| Compound | Space group | System | Functional | ΔEf [eV] |
|---|---|---|---|---|
| BiGeBO5 | P31 | neutral O vacancy, O-rich | r2SCAN | 2.88 |